Calculated properties

Within r2SCAN+rVV10, Li2Nb4O11 (space group C2/m) (remark: has imaginary modes; without LO-TO splitting) is found to have a maximum zone-center phonon frequency (no LO-TO splitting) of 990 cm^-1. Within r2SCAN meta-GGA, LiYSiO4 (space group P21/c) (remark: without LO-TO splitting) is found to have a maximum zone-center phonon frequency (no LO-TO splitting) of 1003 cm^-1.